Computed values

## MgCuF4 in P2_1/c
HSE06 results
average volume per atom: 11.3 Å³/atom

## KSnFI2 in P2_1/m, +1.5% biaxial strain in the (001) plane
SevenNet-l3i5+D3(BJ) (machine-learned potential) results
remark: doubtful: it relaxed to a cell whose proportions differ from the given one's by over 8%
average volume per atom: 32.0 Å³/atom

## HfNb2O7 in Pa-3, at 6 GPa
HSE06 results
calculated E_gap: 5.75 eV

## 4H(a)-TaSe2, -3% biaxial strain in the (0001) plane
rVV10 results
average DOS within approximately ±0.4 eV of the Fermi level: 0.666 states/eV per atom
strain-induced change in total energy: 25.95 meV per atom
mean in-plane stress σ∥ (positive = tensile): -6.226 GPa

## VRh4 in I4/m
rMS-RPBEl results
average DOS within approximately ±0.2 eV of the Fermi level: 1.053 states/eV per atom

## NaMoCl6 in R-3, +3% uniaxial strain along [0001]
SCAN results
average DOS within approximately ±0.2 eV of the Fermi level: 0.587 states/eV per atom
spin polarization around the Fermi energy: 100 %
highest spin moment of any atom: 0.954 μ_B

## K5InO2S in P4/mmm
r²SCAN results
average DOS within approximately ±0.2 eV of the Fermi level: 0.263 states/eV per atom

## LaMg2Si2 in I4/mmm
LDA results
average DOS within approximately ±0.2 eV of the Fermi level: 0.466 states/eV per atom

## Ca4TeSeF4 in Cmmm, +3% biaxial strain in the (001) plane, other dimensions held
HSE06 results
lowest optical phonon frequency at Γ (imaginary shown as negative): 35.91 cm⁻¹

## Zn2GeSiSbP3 in P1
PET-MAD-S 1.6 (machine-learned potential) results
incompressibility: 71 GPa

## CsInBr2 in R-3m, +2.25% biaxial strain in the (0001) plane
r²SCAN results
lattice strain perpendicular to the (0001) planes: -3.650 %

## TiCuGe in P-62m
r²SCAN-L results
average DOS within approximately ±0.2 eV of the Fermi level: 0.866 states/eV per atom

## Na2Cu2HfTe4 in C2/m
MACE-MPA-0 (machine-learned potential) results
average volume per atom: 26.0 Å³/atom

## K2LuGaO4 in P2/m
r²SCAN results
lowest optical phonon frequency at Γ (imaginary shown as negative): 89.49 cm⁻¹
direction-averaged optical dielectric constant: 3.555
isotropically averaged refractive index n(λ → ∞): 1.885

## Ti6Zn2C in P-62m
r²SCAN results
density: 5.388 g/cm^3
⟨dNN⟩: 2.477 Å
lattice parameter a: 6.982 Å
cell length c: 3.139 Å
mean distance d_avg of the 9 nearest atoms from the Zn site: 2.694 Å

## Li2AgBiBr6 in R3
r²SCAN results
lowest optical phonon frequency at Γ (imaginary shown as negative): 39.79 cm⁻¹
direction-averaged optical dielectric constant: 4.408
isotropically averaged refractive index n(λ → ∞): 2.099
signed birefringence (nε − nω): -0.002